Computed values

Formula	Method	Interface energy per unit area [J/m2]
Ag/InGaP2 (001) contact	r2SCAN meta-GGA	0.803
Y3Ge5/ZnS (001) contact	r2SCAN meta-GGA	-0.300